Calculated properties

Q: What does DFT (r2SCAN) give for CoNi3Ga4 in I4/mmm?
A: The first-neighbor distance r(Ni–Ga) is 2.48 angstrom and the first-neighbor distance r(Co–Ga) is 2.49 angstrom.

Task: estimate the DFT (r2SCAN) result for GaZnCuBa in R3m.
Answer: first-neighbor distance r(Cu–Zn) 2.49 angstrom, first-neighbor distance r(Zn–Ga) 2.58 angstrom and first-neighbor distance r(Ba–Cu) 3.27 angstrom

Task: estimate the r2SCAN+rVV10 result for RuTl3Br6 in P2_1/c.
Answer: first-neighbor distance r(Ru–Br) 2.51 angstrom and first-neighbor distance r(Tl–Br) 3.17 angstrom

Q: What does DFT (r2SCAN) give for Mg3MoPt12 in P4/mmm?
A: The first-neighbor distance r(Mg–Pt) is 2.75 angstrom, the first-neighbor distance r(Mo–Pt) is 2.75 angstrom and the Pt–Pt nearest-neighbor distance is 2.75 angstrom.

Q: What does r2SCAN+U+rVV10 give for Mn5AgBr12 in C2/m?
A: The first-neighbor distance r(Ag–Br) is 2.62 angstrom and the first-neighbor distance r(Mn–Br) is 2.64 angstrom.

Q: What does DFT (r2SCAN) give for PtIrVNb in Pmmm?
A: The first-neighbor distance r(Nb–Ir) is 2.75 angstrom and the first-neighbor distance r(V–Pt) is 2.75 angstrom.

Task: estimate the r2SCAN+rVV10 result for InY2Se in Cmcm.
Answer: first-neighbor distance r(Y–Se) 2.82 angstrom and In–In nearest-neighbor distance 2.90 angstrom

Task: estimate the DFT (r2SCAN) result for ZnNiCa in Pnma.
Answer: first-neighbor distance r(Ni–Zn) 2.50 angstrom and first-neighbor distance r(Ca–Ni) 2.93 angstrom

Task: estimate the DFT (r2SCAN) result for MgB2O(OH)6 in P42/n.
Answer: first-neighbor distance r(H–O) 0.97 angstrom, first-neighbor distance r(B–O) 1.45 angstrom and first-neighbor distance r(Mg–O) 2.07 angstrom

Task: estimate the DFT (r2SCAN) result for AuNiTaTi in P4mm.
Answer: first-neighbor distance r(Ta–Ni) 2.58 angstrom and first-neighbor distance r(Ti–Au) 2.71 angstrom

Q: What does DFT (r2SCAN) give for Rh5FeMg2Si2 in P4/mbm?
A: The first-neighbor distance r(Rh–Si) is 2.32 angstrom, the first-neighbor distance r(Fe–Rh) is 2.60 angstrom and the first-neighbor distance r(Mg–Si) is 2.68 angstrom.

Q: What does DFT (r2SCAN) give for Y3Cu2CmO8 in P4mm?
A: The first-neighbor distance r(Cu–O) is 1.93 angstrom, the first-neighbor distance r(Y–O) is 2.24 angstrom and the closest curium–oxygen separation is 2.30 angstrom.

Q: What does DFT (r2SCAN) give for Ga5PdCa in P4/mmm?
A: The first-neighbor distance r(Pd–Ga) is 2.58 angstrom, the Ga–Ga nearest-neighbor distance is 2.74 angstrom and the first-neighbor distance r(Ca–Ga) is 2.98 angstrom.

Q: What does r2SCAN+rVV10 give for Sr2OIBr in C2/m?
A: The first-neighbor distance r(Sr–O) is 2.26 angstrom, the first-neighbor distance r(Sr–Br) is 3.01 angstrom and the first-neighbor distance r(Sr–I) is 3.36 angstrom.

Task: estimate the r2SCAN+U result for AmMn2LaO6 in Pmc2_1.
Answer: first-neighbor distance r(Mn–O) 1.92 angstrom, first-neighbor distance r(Am–O) 2.35 angstrom and first-neighbor distance r(La–O) 2.42 angstrom

Q: What does DFT (r2SCAN) give for Ga3Ru2Sr in Cmcm?
A: The first-neighbor distance r(Ru–Ga) is 2.48 angstrom and the first-neighbor distance r(Sr–Ga) is 3.09 angstrom.